According to vdW-DF3-opt2, cesium (Cs) (Im$\bar{3}$m) (remark: from a calculation that gave no moduli) has an elastic constant C11 of 2.5 GPa, an elastic constant C12 of 2.1 GPa, an elastic constant C13 of 2.1 GPa, an elastic constant C33 of 2.5 GPa, an elastic constant C44 of 1.6 GPa and an elastic constant C66 of 1.6 GPa. In the lab, it shows a C11 of 2.47 GPa (bcc, single crystal, 78 K), a C12 of 2.06 GPa (cubic, single crystal, 78 K) and a C44 of 1.48 GPa (bcc, single crystal, 78 K).